DFT results

## AlInTe2 (I222)
LDA results
remark: doubtful: the cell and its end members may not have kept one structure
energy of mixing from InTe and AlTe in the I4/mcm structure: 8.493 meV/atom

## Al3InTe4 (I-42m)
HSE06 results
remark: doubtful: the cell and its end members may not have kept one structure
energy of mixing from InTe and AlTe in the I4/mcm structure: 95.40 meV/atom